DFT results

Crystal  Symmetry  Case  Theory  Result
(Zn0.625Mg0.375)2PN3  Cmc2_1  random solid solution  r2SCAN  enthalpy of mixing 1.2 meV atom⁻¹; interaction parameter Ω 0.016 eV per shared site; density ρ 4.52 g/cc; (V − V_Vegard)/V_Vegard 0.1 %
Ta0.75Ho0.25B2  P6/mmm  random solid solution  r2SCAN  enthalpy of mixing -46.5 meV atom⁻¹; interaction parameter Ω -0.743 eV per shared site; density ρ 11.42 g/cc; (V − V_Vegard)/V_Vegard -1.4 %
zinc-blende InAs  F-43m  Zn on In's site, in the growth that favours it most  r2SCAN+rVV10 with HSE06 band edges  E_form (E_F at midgap) 0.36 eV
monoclinic hafnium dioxide  -  Lu_Hf–Nb_Hf center  HSE06  pair binding energy (Fermi level at the host's own trapped hole's level, > 0 is attractive) -0.01 eV; pair binding energy (E_F at midgap, > 0 is attractive) 0.33 eV; pair binding energy (E_F at the CBM, > 0 is attractive) -0.18 eV; pair binding energy (neutral defects, > 0 is attractive) 3.59 eV